Simulation summary

With PBEsol ΔSCF on r²SCAN geometries, we obtain for the Hf–Zr complex (HfAl–ZrAl) in alpha-aluminium oxide (charge 0, atom: Zr with 6 O at 2.08 to 2.19 Å and 1 Hf at 2.60 Å, part of the defect) (remark: such values missed their lab check, which had only other elements; less sure, as charge may have moved towards the hole) a core-level Zr 3d binding-energy shift (relative to Zr on Al's site at charge +1) of -3.18 eV.
With PBEsol ΔSCF on HSE06 geometries, we obtain for a Zr atom (bonded to 6 O at 2.04 to 2.31 Å; 3.6 Å from the defect's centre; 3.6 Å into the amorphous ZrO2 from the interface) at an O vacancy (charge +2; 4.2 Å into the amorphous ZrO2 from the interface) in a stack of amorphous ZrO2 on amorphous Al2O3 (remark: atoms' shifts narrowly missed their lab check; one small model of the interface; includes a wider rearrangement of the stack; atoms move off their sites) a core-level Zr 3d binding-energy shift (relative to the same atom without the defect) of 0.32 eV, an initial-state part of the Zr 3d shift (relative to the same atom without the defect) of 0.34 eV and a final-state (screening) part of the Zr 3d shift (relative to the same atom without the defect) of -0.02 eV.
Calculations on Sr on Hf's site next to Zr on Hf's site in monoclinic HfO2 (P21/c) (charge -2, atom: Zr with 7 O at 1.94 to 2.29 Å, part of the defect) with PBEsol ΔSCF on r²SCAN geometries (remark: such values missed their lab check, which had only other elements) yield a core-level Zr 3d binding-energy shift (relative to Zr on Hf's site at charge 0) of -0.61 eV.
Calculations on a Zr atom (bonded to 6 O at 2.06 to 2.22 Å; 2.2 Å from the defect's centre; 1.4 Å into the orthorhombic Hf0.5Zr0.5O2 from the interface) at an O vacancy (charge 0; at the interface) in a stack of orthorhombic Hf0.5Zr0.5O2(100) on amorphous Al2O3 with PBEsol ΔSCF on HSE06 geometries (remark: atoms' shifts narrowly missed their lab check; one small model of the interface; the alloy is an ordered stand-in) yield a core-level Zr 3d binding-energy shift (relative to the same atom without the defect) of -0.92 eV, an initial-state part of the Zr 3d shift (relative to the same atom without the defect) of -0.34 eV and a final-state (screening) part of the Zr 3d shift (relative to the same atom without the defect) of -0.58 eV.
With PBEsol ΔSCF on r²SCAN geometries, we obtain for Hf on Zr's site next to a vacancy of O in monoclinic ZrO2 (P21/c) (charge +2, on the O site with 3 Zr at 2.05 to 2.16 Å, atom: Zr with 6 O at 2.04 to 2.22 Å, 2.3 Å from the defect) (remark: such values missed their lab check, which had only other elements) a core-level Zr 3d binding-energy shift (relative to the perfect crystal) of 0.47 eV.
With HSE06 ΔSCF on r²SCAN geometries, we obtain for the Mg–Zr complex (MgAl–ZrAl) in 2H-aluminium nitride (charge 0, atom: Zr with 5 N at 1.99 to 2.90 Å, part of the defect) (remark: such values missed their lab check, which had only other elements) a core-level Zr 3d binding-energy shift (relative to Zr on Al's site at charge +1) of -0.64 eV.
With HSE06 ΔSCF, we obtain for a Zr atom (bonded to 5 O at 1.94 to 2.16 Å; 2.0 Å from the defect's centre; 1.3 Å into the amorphous Hf0.5Zr0.5O2 from the interface) at an O vacancy (charge +2; 0.3 Å into the amorphous Hf0.5Zr0.5O2 from the interface) in a stack of amorphous Hf0.5Zr0.5O2 on amorphous SiO2 (remark: atoms' shifts narrowly missed their lab check; one small model of the interface; includes a wider rearrangement of the stack; atoms move off their sites) a core-level Zr 3d binding-energy shift (relative to the same atom without the defect) of 1.08 eV.
With HSE06 ΔSCF on r²SCAN geometries, we obtain for the F–Zr complex (FO–ZrLa) in hexagonal lanthanum(III) oxide (P-3m1) (charge 0, on the O site with 6 La at 2.73 Å, atom: Zr with 5 O at 2.06 to 2.25 Å, part of the defect) (remark: such values missed their lab check, which had only other elements) a core-level Zr 3d binding-energy shift (relative to Zr on La's site at charge +1) of -2.10 eV.
With PBEsol ΔSCF on r²SCAN geometries, we obtain for Zr on In's site next to interstitial F in bixbyite In2O3 (Ia-3) (charge 0, on the In site with 6 O at 2.13 to 2.23 Å, atom: Zr with 6 O at 2.07 to 2.21 Å and 1 F at 2.12 Å, part of the defect) (remark: such values missed their lab check, which had only other elements) a core-level Zr 3d binding-energy shift (relative to Zr on In's site at charge +1) of -0.30 eV.